First-principles data

N-on-O substitutional defect at a head-to-tail 90° domain wall parallel to (011) in polar o-phase (Pca21) Hf0.5Zr0.5O2, a twin that exchanges b and c, by the operation (a,c,b), cations ordered in planes that alternate along a, charge -1, defect at (0.25, 0.75, 0.75) of the non-polar parent's cell, 3-fold O site, one defect per 75 Å² of wall, wall moving with oxygen staying in its cation tetrahedron by HSE06 on r2SCAN+rVV10 geometries (remark: not checked against measurements; the periodic cell distorts the wall's potential step; the wall slides freely from some places; uncorrected for its images' field, which can attract the wall) => highest overall energy barrier for domain-wall motion past the defect in the easier direction 0.171 eV, overall barrier to wall passage through the defect, higher-barrier direction 0.201 eV
(Mg_Ga + Hf_Ga) pair at the 180° (10-10) DW in wz-GaN, zigzag inversion domain boundary (IDB*), charge state q = 0, defect at fractional coordinates (0.333, 0.667, 0) and (-0.333, 0.333, -0.5) of the non-polar parent cell, one defect per 99 Å² of wall, planar wall motion by HSE06 on r2SCAN+rVV10 geometries (remark: not checked against measurements) => highest overall energy barrier for domain-wall motion past the defect in the easier direction 3.530 eV, overall barrier to wall passage through the defect, higher-barrier direction 3.569 eV, domain-wall propagation barrier in the absence of the defect, at equal wall area 3.425 eV